Calculated properties

Crystal	Symmetry	Method	Remark	Result
Ta6NiGe2	P-62m	DFT (r2SCAN)	-	ρ 14.44 g/cm³; mean nearest-neighbour (NN) spacing 2.606 angstrom; unit cell dimension a 7.031 angstrom; unit cell dimension c 3.464 angstrom; Ta–neighbour distance averaged over the 2 closest atoms 2.602 angstrom
IrRh3Co4Al8	P4/mmm	DFT (r2SCAN)	doubtful	ρ 7.949 g/cm³; mean nearest-neighbour (NN) spacing 2.512 angstrom; unit cell dimension a 5.841 angstrom; unit cell dimension c 5.832 angstrom; Rh–neighbour distance averaged over the 8 closest atoms 2.539 angstrom; Ir–neighbour distance averaged over the 8 closest atoms 2.552 angstrom
HfZrSeSTe₂	C2/m	r2SCAN+D3(BJ)	-	ρ 6.468 g/cm³; mean nearest-neighbour (NN) spacing 2.740 angstrom; unit cell dimension a 26.55 angstrom; lattice parameter b 3.828 angstrom; unit cell dimension c 6.633 angstrom; ∠(a, c) of the conventional cell 104.4 deg
HfZrTa₄Mo₂C₆	Pm	DFT (r2SCAN)	-	ρ 11.99 g/cm³; mean nearest-neighbour (NN) spacing 2.197 angstrom; unit cell dimension a 5.414 angstrom; lattice parameter b 3.127 angstrom; unit cell dimension c 10.44 angstrom; ∠(a, c) of the conventional cell 99.94 deg
HfAg4	I4/mmm	DFT (r2SCAN)	-	ρ 11.18 g/cm³; mean nearest-neighbour (NN) spacing 2.867 angstrom; Ag–neighbour distance averaged over the 10 closest atoms 2.896 angstrom
NaLi₃C₂O₆	P3̄m1	hybrid DFT (HSE06)	-	ρ 2.098 g/cm³; mean nearest-neighbour (NN) spacing 1.632 angstrom; unit cell dimension a 4.959 angstrom; unit cell dimension c 6.090 angstrom; Na–neighbour distance averaged over the 6 closest atoms 2.316 angstrom; Li–neighbour distance averaged over the 6 closest atoms 2.355 angstrom
K₃RbCu₂Au₂Cl₄Br₈	P4̄m2	hybrid DFT (HSE06)	-	ρ 4.025 g/cm³; mean nearest-neighbour (NN) spacing 2.636 angstrom; unit cell dimension a 7.588 angstrom; unit cell dimension c 10.78 angstrom; Rb–neighbour distance averaged over the 12 closest atoms 3.836 angstrom; K–neighbour distance averaged over the 12 closest atoms 3.812 angstrom
AlInGa4Te3S3	Cm	HSE06+D3	-	ρ 4.659 g/cm³; mean nearest-neighbour (NN) spacing 2.450 angstrom; unit cell dimension a 16.94 angstrom; lattice parameter b 3.876 angstrom; unit cell dimension c 10.21 angstrom; ∠(a, c) of the conventional cell 107.0 deg
Si2As2O	Cmc21	hybrid DFT (HSE06)	-	ρ 3.610 g/cm³; mean nearest-neighbour (NN) spacing 1.927 angstrom; unit cell dimension a 10.37 angstrom; lattice parameter b 6.475 angstrom; unit cell dimension c 6.086 angstrom; As–neighbour distance averaged over the 3 closest atoms 2.355 angstrom
Fe₁₂PdPt₃	Im3̄m	DFT-PBEsol	-	ρ 11.41 g/cm³; mean nearest-neighbour (NN) spacing 2.594 angstrom; unit cell dimension a 7.345 angstrom; Pt–neighbour distance averaged over the 12 closest atoms 2.598 angstrom; Pd–neighbour distance averaged over the 12 closest atoms 2.594 angstrom
BaSr₃V₂O₈	Amm2	DFT (r2SCAN)	-	ρ 5.504 g/cm³; mean nearest-neighbour (NN) spacing 2.127 angstrom; unit cell dimension a 5.437 angstrom; lattice parameter b 5.426 angstrom; unit cell dimension c 12.89 angstrom; Sr–neighbour distance averaged over the 9 closest atoms 2.678 angstrom
LiCd₃Ti₄Al₄Ga₄	Fmm2	DFT (r2SCAN)	-	ρ 5.853 g/cm³; mean nearest-neighbour (NN) spacing 2.780 angstrom; unit cell dimension a 7.868 angstrom; lattice parameter b 8.172 angstrom; unit cell dimension c 16.28 angstrom; Cd–neighbour distance averaged over the 12 closest atoms 2.862 angstrom
Ca₂Co₃O₅	Cmmm	DFT (r2SCAN)	-	ρ 4.763 g/cm³; mean nearest-neighbour (NN) spacing 1.999 angstrom; unit cell dimension a 3.809 angstrom; lattice parameter b 19.17 angstrom; unit cell dimension c 3.217 angstrom; Co–neighbour distance averaged over the 4 closest atoms 1.906 angstrom
Sc₄Hf₄Bi₃As	I4mm	DFT (r2SCAN)	-	ρ 9.602 g/cm³; mean nearest-neighbour (NN) spacing 2.931 angstrom; unit cell dimension a 5.948 angstrom; unit cell dimension c 15.60 angstrom; Bi–neighbour distance averaged over the 9 closest atoms 3.041 angstrom; As–neighbour distance averaged over the 9 closest atoms 2.949 angstrom
Sb4SiSe4S4	Imm2	hybrid DFT (HSE06)	-	ρ 4.452 g/cm³; mean nearest-neighbour (NN) spacing 2.450 angstrom; unit cell dimension a 7.945 angstrom; lattice parameter b 8.040 angstrom; unit cell dimension c 11.20 angstrom; mean nearest-neighbour (NN) separation for selenium 2.493 angstrom
Al₂InGaTe₂Se₂	Pm	HSE06+D3	-	ρ 4.619 g/cm³; mean nearest-neighbour (NN) spacing 2.555 angstrom; unit cell dimension a 6.857 angstrom; lattice parameter b 3.963 angstrom; unit cell dimension c 17.39 angstrom; ∠(a, c) of the conventional cell 97.49 deg